Computed values

[r²SCAN] Ti2Co3Sn2 [R3m, rhombohedral], Pd_Co (site 3 of 3), 1 of 12 replaced (remark: doubtful: the cells may be in different spin or electronic states, so their differences needn't come from the stated change): energy of substitution = -0.31 eV
[PET-OMat-S (machine-learned potential)] PbCdSnTe3 (100) [Imm2, orthorhombic], 6.6 Å thick: surface energy σ = 0.37 J/m2
[r²SCAN] MgRhZn (001) [I4/mmm, tetragonal], 6.8 Å thick: theoretical bandgap energy = 0.00 eV
[MGGAC] tetragonal tungsten(VI) oxide [P4/nmm, tetragonal], Ir_W, 1 of 8 replaced: net spin magnetic moment per cell = 3 μ_B, highest spin moment of any atom = 1.303 μ_B
[SOGGA] HfTaTi2Se8 [C2/m, monoclinic], nanosheet, 2L: mean density of states in a window of roughly ±0.2 eV centred on EF = 0.410 states/eV per atom
[EAM (force field)] WMo [Fd-3m, cubic]: volume per atom = 15.9 A^3/atom
[r²SCAN] Hf2VSnS8 [P2/m, monoclinic], neutral v_Hf, supercell of 36 atoms: net spin magnetic moment per cell = 1 μ_B, highest spin moment of any atom = 0.301 μ_B
[r²SCAN] Nb3B2 [P4/mbm, tetragonal], S_B, 1 of 12 replaced: mean density of states in a window of roughly ±0.4 eV centred on EF = 0.286 states/eV per atom
[HSE] Ag9Cu [C2/m, monoclinic]: theoretical bandgap energy = 0.00 eV
[r²SCAN] Hf3TiTa4Si4 [Amm2, orthorhombic]: formation energy from the elements = -0.66 eV atom⁻¹
[HISS] NbWMo2 [P4/mmm, tetragonal], neutral H_i, supercell of 32 atoms: mean density of states in a window of roughly ±0.4 eV centred on EF = 0.355 states/eV per atom
[HSEsol] RbK5As2 [P3m1], (11-20) surface, 11.5 Å film (remark: doubtful: it includes the strain energy of another functional's geometry): surface energy σ = 0.26 J/m2